Simulation summary

HSE06 on r²SCAN+rVV10 geometries predicts that Pca2₁ ZrO2 with Lu on 12.5% and Nb on 12.5% of the cation sites (σ = 0, Zr24Lu4Nb4O64 SQS (one configuration), lowest path found for P reversal of 32 f.u., no constraint on the path) (remark: not checked against measurements) has an activation barrier for ferroelectric switching of 17.2 meV per formula unit.
DFT (LDA) gives w-GaN ((0001)-oriented film at +2% epitaxial strain, biaxial, uniform switching through the hexagonal layered (h-BN-type) phase) (remark: not checked against measurements) an activation barrier for ferroelectric switching of 485.2 meV per formula unit.
r²SCAN+rVV10 gives wurtzite AlN with 33.3% Y on the cation sublattice (zero pressure, single Al32Y16N48 SQS realization, uniform (no nucleation or domain walls) switching through the layered hexagonal structure) (remark: not checked against measurements) an activation barrier for ferroelectric switching of 208.0 meV per formula unit and a reaction energy of polarization switching, E_final − E_initial, without dopant rearrangement of 1.2 meV per formula unit.
DFT-PBEsol gives polar orthorhombic (Pca21) HfO2 with Zr on 75% of the cation sites, with the dopants filling adjacent cation planes in turn, normal to the polar phase's b axis (stress-free, Zr24Hf8O64 cell, lowest unconstrained path found for polarization reversal in 32 formula units) (remark: not checked against measurements) an activation barrier for ferroelectric switching of 47.5 meV per formula unit.
HSE06 on r²SCAN+rVV10 geometries predicts that ZrO2 (polar orthorhombic, Pca2_1) with Y on 6.25% of cation sites and O-site vacancies of which 1.56% of O sites are compensating and 1.56% uncompensated (0 GPa, one Zr30Y2O62 quasirandom supercell, spatially uniform +P to −P switching, cross-plane oxygen motion through Pbcm) (remark: not checked against measurements) has an activation barrier for ferroelectric switching of 164.7 meV per formula unit.
r²SCAN+rVV10 predicts that wurtzite GaN with 8.33% Sc on the cation sublattice ((0001) film, in-plane biaxial strain -2%, a single quasi-random Ga44Sc4N48 configuration, best (lowest) unconstrained path found for reversing P in 48 f.u.) (remark: not checked against measurements) has an activation barrier for ferroelectric switching of 119.9 meV per formula unit.
HSE06 on r²SCAN+rVV10 geometries predicts that ZrO2 (polar orthorhombic Pca2₁) doped with Ca on 3.12% of the cation sublattice and charge-balanced by vacancies on 1.56% of O sites (biaxially strained (-1%) (001) film, single Zr31CaO63 SQS, coherent polarization reversal through the tetragonal structure) (remark: not checked against measurements) has an activation barrier for ferroelectric switching of 31.9 meV per formula unit.
DFT-r2SCAN gives Pca2₁ HfO2 with La on 6.25% and Ta on 6.25% of the cation sites (0 GPa, one Hf28La2Ta2O64 quasirandom supercell, spatially uniform +P to −P switching, cross-plane oxygen motion through Pbcm) (remark: not checked against measurements) an activation barrier for ferroelectric switching of 162.1 meV per formula unit, a reaction energy of polarization switching, E_final − E_initial, without dopant rearrangement of 0.8 meV per formula unit and a switched charge density along c divided by two (P_s) of 69.8 μC/cm².
DFT-PBEsol predicts that Mg/Ta co-substituted wurtzite AlN with cation-site fractions of 16.7% Mg and 8.33% Ta ((0001)-oriented film at -1% epitaxial strain, biaxial, one Al36Mg8Ta4N48 special quasirandom structure, uniform switching through the hexagonal layered (h-BN-type) phase) (remark: not checked against measurements) has an activation barrier for ferroelectric switching of 357.0 meV per formula unit, a reaction energy of polarization switching, E_final − E_initial, without dopant rearrangement of 6.4 meV per formula unit and a switched charge density along c divided by two (P_s) of 131.3 μC/cm².
DFT-PBEsol predicts that gadolinium- and cerium-doped Pca2_1 ZrO2 with the two dopants on 6.25% and 3.12% of the cation sites respectively and 1.56% of the O sites vacant for charge compensation (zero stress, one Zr29Gd2CeO63 SQS supercell, coherent switching path through the t-phase) (remark: not checked against measurements) has an activation barrier for ferroelectric switching of 30.2 meV per formula unit, a reaction energy of polarization switching, E_final − E_initial, without dopant rearrangement of 24.1 meV per formula unit and a switched charge density along c divided by two (P_s) of 45.0 μC/cm².
DFT-r2SCAN predicts that gallium- and scandium-doped Pca2_1 ZrO2 with the two dopants on 3.12% and 3.12% of the cation sites respectively and 1.56% of the O sites vacant for charge compensation (0 GPa, one Zr30GaScO63 quasirandom supercell, spatially uniform +P to −P switching, cross-plane oxygen motion through Pbcm) (remark: not checked against measurements) has an activation barrier for ferroelectric switching of 131.8 meV per formula unit, a reaction energy of polarization switching, E_final − E_initial, without dopant rearrangement of 2.4 meV per formula unit and a switched charge density along c divided by two (P_s) of 69.3 μC/cm².
DFT-r2SCAN gives polar orthorhombic (Pca21) Hf0.5Zr0.5O2 with Gd on 6.25% of the cation sites and compensating vacancies on 1.56% of the O sites ((111) film at +3% biaxial strain, one quasi-random Hf15Zr15Gd2O63 cell, uniform polarization reversal with oxygen crossing the cation planes, through Pbcm) (remark: not checked against measurements) an activation barrier for ferroelectric switching of 177.3 meV per formula unit, a reaction energy of polarization switching, E_final − E_initial, without dopant rearrangement of -4.5 meV per formula unit and a switched charge density along c divided by two (P_s) of 76.5 μC/cm².